Computed values

Formula; Case; Functional; Remark; Ge 3d5/2 binding energy (referenced to the vacuum level of the adsorbate-free surface, calibrated to one measured line) [eV]; Binding energy offset of the germanium 3d5/2 photoemission peak from the substrate's own peak [eV]
Ge(100)-(2×1) with every dimer capped by one OH and one H, the OH groups aligned on one side of the row; "surface Ge atom (bonded to O and 2 Ge, and to O of the adsorbate; 1.6 Å below the adsorbate-free surface's top heavy atom) beside reacted O2 (inserted into a surface Ge-Ge bond), surface coverage 0.78 nm⁻²"; PBEsol ΔSCF on r2SCAN+rVV10 geometries; "a 3p hole stands in for the 3d one; other products may be lower"; 34.74; 0.87
Si₀.₅Ge₀.₅(100) slab with one Si-bound OH and one Ge-bound H per dimer, alternating between the two sides of the row; "surface Ge atom (bonded to H and 2 Ge, and to C of the adsorbate; 1.4 Å below the adsorbate-free surface's top heavy atom) beside reacted CO (inserted into a surface Ge-Si bond), surface coverage 0.82 nm⁻²"; PBEsol ΔSCF on r2SCAN+rVV10 geometries; "one random arrangement of the alloy; a 3p hole stands in for the 3d one; other products may be lower"; 33.64; 0.27